First-principles data

Crystal & Symmetry & Functional & Width of hyperbolic range [eV] & Mean interband ε2 from 800 to 2500 nm \\
\hline
AsSi₃Te₄Y₈ & R3̄m, #166 & r²SCAN+rVV10 & 0.00 & 5.4 \\
BaAuIn2Sn & I4mm & r2SCAN & 0.04 & 19 \\
AlGa₃Zn & P1̄, #2 & r2SCAN & 0.00 & 70 \\
Ag₂Cu₃Sr & P6/mmm, #191 & r2SCAN & 0.00 & 29 \\
NbNiTi & Ima2, #46 & r2SCAN & 0.00 & 65 \\
Mg₂Sr₂Zn₃ & C2/m, #12 & r2SCAN & 0.00 & 43 \\
Al₄IrNiSc₂ & Amm2, #38 & r2SCAN & 0.00 & 31 \\
PtInGa3 & P21/m & r2SCAN & 0.00 & 58 \\
As₂La₃Te & P3̄m1, #164 & r²SCAN+rVV10 & 0.00 & 6.0 \\
Ca₃Ga₉In₂ & Immm, #71 & r2SCAN & 0.00 & 39 \\
InNi₂Y₂ & Cmmm, #65 & r2SCAN & 0.00 & 34 \\
Cu3Au2Zn6 & Imm2 & r2SCAN & 0.00 & 48 \\
B₂In₅Ir₆ & P6̄2m, #189 & r2SCAN & 0.00 & 36 \\
GaMg₄Rh₅ & P4/mmm, #123 & r2SCAN & 0.00 & 19 \\
LaMg5Ag2 & Immm & r2SCAN & 0.00 & 37 \\
AuHfNi & I4mm, #107 & r2SCAN & 0.00 & 11 \\